Q: What does r²SCAN give for CsRb2InBr3Cl (Pm) (+1.6% biaxial strain in the (001) plane, other dimensions held) (remark: without LO-TO splitting)?
A: The top zone-centre optical mode is 129 cm^-1.

Task: estimate the HSE06 result for SnHfSiGeO7 (P1) (remark: without LO-TO splitting).
Answer: top zone-centre optical mode 962 cm^-1

Task: estimate the PBEsol result for Nb2VAu9 (No. 164) (remark: without LO-TO splitting).
Answer: top zone-centre optical mode 173 cm^-1

Task: estimate the PET-OMat-S (machine-learned potential) result for Cs3RbN6Br2 (No. 75) (remark: without LO-TO splitting).
Answer: top zone-centre optical mode 2130 cm^-1

Task: estimate the PBEsol result for Fe2CrCSn (No. 123) (uniaxially strained by -1.5% along [001]) (remark: without LO-TO splitting).
Answer: top zone-centre optical mode 703 cm^-1

Q: What does PET-OMat-S (machine-learned potential) give for MgZrRu4 (No. 216) (remark: without LO-TO splitting)?
A: The top zone-centre optical mode is 306 cm^-1.

Q: What does LDA give for Ga3AlAs2Sb2 (Pmm2) (remark: without LO-TO splitting)?
A: The top zone-centre optical mode is 357 cm^-1.

Q: What does PET-MAD-S 1.6 (machine-learned potential) give for Pb2SnSSe2 (No. 164) (remark: without LO-TO splitting)?
A: The top zone-centre optical mode is 193 cm^-1.

Q: What does HSE06+D3(BJ) give for MgBiSbF8 (Cm) (remark: without LO-TO splitting)?
A: The top zone-centre optical mode is 550 cm^-1.

Task: estimate the r²SCAN result for Sc4AsSb2Bi (No. 10) (under biaxial strain of -1.2% in the (001) plane) (remark: without LO-TO splitting).
Answer: top zone-centre optical mode 268 cm^-1

Q: What does PBEsol give for KCuH2 (No. 12) (remark: without LO-TO splitting)?
A: The top zone-centre optical mode is 1386 cm^-1.

Q: What does r²SCAN give for NiCu4Sn (No. 216) (remark: without LO-TO splitting)?
A: The top zone-centre optical mode is 365 cm^-1.

Task: estimate the r²SCAN result for Sr2ZnCd3Ga2Si2 (No. 5) (remark: without LO-TO splitting).
Answer: top zone-centre optical mode 321 cm^-1

Q: What does PET-OMAD-S (machine-learned potential) give for Li2PbSe2 (No. 164) (remark: without LO-TO splitting)?
A: The top zone-centre optical mode is 310 cm^-1.

Q: What does rVV10 give for Tl2Pb2S3 (No. 12) (remark: without LO-TO splitting)?
A: The top zone-centre optical mode is 235 cm^-1.

Task: estimate the rVV10 result for ZrSSe (P63mc) (remark: without LO-TO splitting).
Answer: top zone-centre optical mode 308 cm^-1